Calculated properties

We ran hybrid DFT (HSE06) on Mg2NaInSe4 [Cm] and found that its calculated direct gap E_g,dir is 1.951 eV.
We ran AM05 on Ag [Fm-3m] (+0.8% uniaxial strain along [111]) and found that its in-plane ρλ product is 8.392 10⁻¹⁶ Ω m², its ρ_0 × λ (∥ c) is 8.451 10⁻¹⁶ Ω m², its strain energy is 0.391 meV per atom and its axial stress under uniaxial loading (tensile positive) is 1.186 GPa.